Simulation summary

Compound & Case & Method & Remark & Isotropic part of the ¹¹⁵In hyperfine tensor [MHz] & ¹¹⁵In hyperfine interaction along the principal axis of weakest coupling [MHz] & Intermediate-magnitude principal value of the ¹¹⁵In hyperfine tensor [MHz] & ¹¹⁵In HFCC (largest-magnitude principal component) [MHz] \\
\hline
amorphous InGaZnO4 of low density (4.75 g/cm³) & In atom (neighbours O at 2.02, 2.04, 2.16, 2.21 and 2.41 Å; nearest metal Ga at 3.11 Å; 4.9 Å from the defect) at an O vacancy (charge +1; the missing O was bonded to 1 In and 3 Zn; nearest metals In at 2.1 Å, Zn at 2.1 Å, Zn at 2.4 Å, Zn at 3.0 Å and Zn at 3.1 Å) & r²SCAN & not checked against measurements; a learned potential made the glass; it may ionize in a larger cell; this method's Ga and In couplings were 30 to 70% too small in two measured radicals; the isotropic part lacks core polarization; this form is never the stable one in HSE06 & 128 & 124 & 125 & 135 \\